compound & symmetry & case & method & remark & result \\
\hline
β-yttrium disilicate & C2/m, No. 12 & cadmium replacing silicon, 1/6 substitution & r²SCAN+rVV10 & - & substitutional energy 11.13 eV \\
CuIr2Sr2Si3 & Amm2, No. 38 & (010) facet, 10.5 Å thick layer & BEEF-vdW & - & E_vac − E_F 3.84 eV \\
InZnEu & Imm2, No. 44 & - & PBEsol & - & mean interatomic distance between zinc and its 10 nearest neighbouring atoms 3.113 Å \\
Al2Ga3Sc3N8 & P-4, No. 81 & neutral missing nitrogen atom (next to 1 Al, 2 Ga and 1 Sc), 32-atom supercell & AM05 & doubtful: the moment doesn't fit the electron count, so bands are partly filled on this k-mesh & calculated largest E_g near the Fermi energy 1.192 eV; calculated HOMO-LUMO gap 0.000 eV \\